PBEsol+DMFT predicts that NbMo6 in R-3m has a largest paramagnetic-state d-shell local moment at long times of 0.084 μB, a largest unscreened (instantaneous) d-shell local moment of 1.759 μB and a quasiparticle mass renormalization of 1.096.
r2SCAN-L predicts that a S_W^{×} center in K3WS4 in I-43m (vs. pure elements, 32 atoms/cell) (remark: doubtful: it includes the strain energy of another functional's geometry) has an E_form of 2.88 eV.
r²SCAN predicts that a V_Ir^{×} center (site 3 of 4) in Ti2Ir9Ni in P4/mmm (48-atom simulation cell) has an average DOS within approximately ±0.4 eV of the Fermi level of 0.921 states/eV per atom.
vdW-DF-C09 gives Sr2CuS3 in Immm a formation energy from the elements of -1.71 eV per atom.
rev-vdW-DF2 gives a V_Co^{×} center in a sheet of CoPtSe4 (vs. pure elements, 36 atoms/cell) (remark: doubtful: it includes the strain energy of another functional's geometry) an E_form of 2.25 eV.
r²SCAN predicts that a Ti_Ta center (next to 7 Al, 5 Cu, 1 Ta and 3 W) in Ta3WCu4Al4 in Cm (on 1 of 9 sublattice sites) has an average DOS within approximately ±0.4 eV of the Fermi level of 0.430 states/eV per atom.
r2SCAN+SOC predicts that a Ta_Zr center in Zr2Ti3VC6 in P4/mmm (on 1 of 8 sublattice sites) has an average DOS within approximately ±0.4 eV of the Fermi level of 0.269 states/eV per atom.
TASK predicts that the (001) surface of Sc2As in P4/nmm (t_film = 7.4 Å) has an average DOS within approximately ±0.2 eV of the Fermi level of 0.845 states/eV per atom.
PBEsol gives a Li_i^{×} center in TiSn2Pt2Se10 in P3m1 (vs. pure elements, 45 atoms/cell) (remark: doubtful: it includes the strain energy of another functional's geometry) an E_form of -1.61 eV.
r2SCAN+rVV10 predicts that a Cd_Au center in RbKAuAs in Ama2 (on 1 of 8 sublattice sites) (remark: doubtful) has a cell spin magnetic moment of 0.250 μB and a largest on-site spin moment of 0.013 μB.
vdW-DF-C09 gives a Ge_Sb center in ScHfSb in P4/nmm (on 1 of 8 sublattice sites) an average DOS within approximately ±0.4 eV of the Fermi level of 0.795 states/eV per atom.
HSE12 gives the (110) surface of Hf2FeCu in P4/mmm (t_film = 8.8 Å) (remark: doubtful) a vacuum work function of 4.01 eV.
PBEsol predicts that La2H5 in I4_1/amd has an average DOS within approximately ±0.4 eV of the Fermi level of 0.191 states/eV per atom.
PBEsol gives Au substituting for Mg in Ca2MgSi2O7 in P-421m (1 in 4) a cell spin magnetic moment of 1 μB and a largest on-site spin moment of 0.317 μB.
r2SCAN+rVV10 predicts that V6CrRu5 in Immm has a formation energy from the elements of -0.29 eV per atom.
PBEsol predicts that IrPdPtAgO6 in R3 has a calculated band gap E_g of 0.00 eV.
PBEsol+DMFT predicts that Mg4MnCd3S4Te4 in Cm has a largest paramagnetic-state d-shell local moment at long times of 4.832 μB and a largest unscreened (instantaneous) d-shell local moment of 4.850 μB.
PBEsol gives a V_Ba^{×} center in double perovskite Ba2LiOsO6 (40-atom simulation cell) an average DOS within approximately ±0.4 eV of the Fermi level of 0.399 states/eV per atom.
SevenNet-0 (machine-learned potential) gives ZrMo2B4 in Immm a Voigt–Reuss–Hill shear modulus of 78.42 GPa, a VRH-averaged elastic modulus E of 213.9 GPa, a Poisson's ratio from the Hill-averaged bulk and shear moduli of 0.364, a longitudinal wave speed c_L in a polycrystal of 6.970 km/s, an aggregate shear-wave velocity V_S of 3.227 km/s and a Debye characteristic temperature from elastic data of 497.7 K.
vdW-DF2 gives V substituting for Ca in titanite-type CaGe2O5 in C2/c (1 in 4) a cell spin magnetic moment of 2.927 μB and a largest on-site spin moment of 2.567 μB.
PBEsol predicts that a (10-10) surface slab of Ca2RhZn3 (film thickness ~9 Å, plane indexed on the ordered lattice) has an average DOS within approximately ±0.2 eV of the Fermi level of 0.568 states/eV per atom.
HSE06 gives Rh substituting for Ir in IrAs3 in Im-3 (1 in 8) (remark: doubtful: it includes the strain energy of another functional's geometry) a ΔE_sub of -0.11 eV.
r²SCAN predicts that LaIr2SnSb in P4/nmm has a formation energy from the elements of -0.73 eV per atom.
HSE06 gives a (10-10) film of Nb2CoAl3 (about 13 Å thick (on the ordered crystal's own axes), with Ti for the outermost Al) a vacuum work function of 3.73 eV.
r²SCAN gives the (001) surface of V8AlGe2 in C2/m (16.8 Å film) an average DOS within approximately ±0.2 eV of the Fermi level of 0.843 states/eV per atom.
SevenNet-l3i5 (machine-learned potential) gives Y2ScCu3 in P4/mmm a volume of 19.7 Å^3/atom.
PET-OMAD-S (machine-learned potential) predicts that a Rh_W^{×} center in Mg3WRh4 in I4/mmm (vs. pure elements, 32 atoms/cell) has an E_form of 1.03 eV.
BLYP predicts that the (110) surface of HfPdCu in I4mm (t_film = 7.1 Å) has an average DOS within approximately ±0.2 eV of the Fermi level of 0.657 states/eV per atom.
optB86b-vdW gives a Pd_Hf center in rock salt HfN (on 1 of 16 sublattice sites) (remark: doubtful: it includes the strain energy of another functional's geometry) a ΔE_sub of 4.33 eV.
r²SCAN predicts that the (100) surface of GdCuGa3 in I4mm (t_film = 4.1 Å) has a magnetic moment per atom of 1.43 μ_B/atom.
r²SCAN gives FePd3Cu in C2/m an average DOS within approximately ±0.4 eV of the Fermi level of 0.640 states/eV per atom, a degree of spin polarisation around E_F of -37.91 % and a largest on-site spin moment of 3.227 μB.
r2SCAN+rVV10 predicts that the (100) surface of ordered Ta0.5Nb0.5N in Imm2 (t_film = 8.7 Å) has a vacuum work function of 4.86 eV.